First-principles data

Fe3CoPt3Ni5 (Pmm2, orthorhombic)
functional: PBE
maximum first-shell bond length around iron: 2.698 Å

Lu2GaAlO6 (R3, rhombohedral)
functional: HSE06@PBE
calculated band gap: 6.4 eV